According to GGA-PBE, AgPO3 [R32, No. 155] has a formation energy per atom of -1.5 eV per atom.
At the DD-r2SCANH with spin-orbit coupling level, Na3Lu4AuO8 [R-3m, No. 166] shows a calculated band gap of 4.4 eV.
At the r2SCAN+rVV10 level, SrTh2GeSe3 [Cc, No. 9] shows a formation energy per atom of -1.7 eV per atom.
At the r²SCAN level, KCoO2 [P41212, No. 92] shows a total magnetic moment per atom of 0.0 μB per atom.
According to r²SCAN, dolomite-type MgSn(BO3)2 has a total magnetic moment per atom of 0.0 μB per atom.
According to r2SCAN+rVV10, Tl6ThI10 [P-1] has a total magnetic moment per atom of 0.0 μB per atom.
At the r2SCAN+U level, BaVF4 [Cmc21] shows a formation energy per atom of -3.6 eV per atom.
According to r²SCAN, UOSe [P4/nmm, No. 129] has a formation energy per atom of -2.7 eV per atom.